beta-Ga2O3 in C2/m, Au on Ga's site, charge -2, on the Ga site with 6 O at 1.94 to 2.07 Å; DFT (r2SCAN) (remark: such values missed their lab check, which had only other elements); initial-state Ga 2p ΔBE referenced to the defect-free host (1 atom, distance to defect center 3.0 Å, algebraic minimum over 2 nonequivalent sites at that distance) -0.67 eV; mean Ga 2p BE shift vs. defect-free bulk in the initial-state approximation (2 atoms 3.0 Å from the defect centre, higher-valued of 2 groups at this distance) -0.47 eV; initial-state EB(defective) − EB(pristine) for Ga 2p, averaged over 2 atoms 3.2 Å from the defect center -0.91 eV; initial-state EB(defective) − EB(pristine) for Ga 2p, averaged over 2 atoms 3.3 Å from the defect center -0.91 eV
GaAs (gallium monoarsenide), Mg_Ga–B_Ga center, in the q = -1 charge state; DFT (r2SCAN) (remark: such values missed their lab check, which had only other elements; one k-point can split like atoms by about 0.3 eV); Ga 2p XPS binding energy shift from the pristine host (initial-state approximation, one atom 3.3 Å away from the defect center) -0.20 eV; Ga 2p XPS binding energy shift from the pristine host (initial-state approximation, one atom 3.4 Å away from the defect center) -0.20 eV; Ga 2p XPS binding energy shift from the pristine host (initial-state approximation, one atom 4.4 Å away from the defect center) -0.13 eV; initial-state EB(defective) − EB(pristine) for Ga 2p, averaged over 2 atoms 4.5 Å from the defect center -0.30 eV; initial-state EB(defective) − EB(pristine) for Ga 2p, averaged over 3 atoms 5.2 Å from the defect center -0.09 eV; initial-state EB(defective) − EB(pristine) for Ga 2p, averaged over 2 atoms 5.3 Å from the defect center -0.30 eV